compound & symmetry & system & method & remark & result \\
\hline
MgZn2S2Te & Imm2 & -1.6% uniaxial strain along [100] & HSE06 & - & calculated smallest direct gap 2.172 eV \\
EuMnSbF & Pmmn & at 3 GPa & HSE06 & - & calculated smallest direct gap 1.123 eV; largest spin moment on one atom 6.694 μB \\
B$_5$PAsSb$_3$ & R3m, no. 160 & -0.75% biaxial strain in the (10-10) plane & HSE06 & - & calculated smallest direct gap 1.748 eV; energy relative to the unstrained cell 1.748 meV/atom; mean in-plane stress, positive in tension -2.405 GPa \\
Cu$_2$HgSnSe$_3$Te & Cm, no. 8 & -1.5% biaxial strain in the (010) plane & HISS+SOC & doubtful & calculated smallest direct gap 0.478 eV \\
Na$_3$YP$_2$O$_8$ & C2/m, no. 12 & - & M08-SO & - & calculated smallest direct gap 9.412 eV \\
SrCaBr4 & Cmmm & on the lattice of SrCaCl4 & r²SCAN & - & calculated smallest direct gap 5.137 eV \\
NaLuS2 & R-3m & - & HSE06 & - & calculated smallest direct gap 4.338 eV \\
ordered Ge$_{0.5}$Si$_{0.5}$C & P$\bar{6}$m2, no. 187 & - & revPBE0 & - & calculated smallest direct gap 3.122 eV \\